Simulation summary

| compound | symmetry | theory | enthalpy of formation [eV per atom] |
|---|---|---|---|
| Cs₂K₂OIBr | #107 | DFT-r2SCAN | -1.67 |